{"formula": "bare W(110) versus amorphous SiO2 with 4.1 OH per nm²", "case": "initial uptake of (cyclopentadienyl)tris(dimethylamido)hafnium after the inhibitor trichloro(propyl)silane (100 Pa; a full layer wherever it stays), precursor at 10 Pa", "xc": "transition-state theory on r²SCAN+rVV10 (no better than guessing on published processes)", "remark": "this method missed its lab check on sticking probabilities; first steps on ideal surfaces, not a film's selectivity; one patch of a glass that a learned potential made; the slab has a lower form; this approach missed its lab check on selectivity; uptake on W(110) is rough", "orders of magnitude by which uptake on W(110) is faster than on SiO₂ at 150 °C": -4.5, "orders of magnitude by which uptake on W(110) is faster than on SiO₂ at 250 °C": -5.7}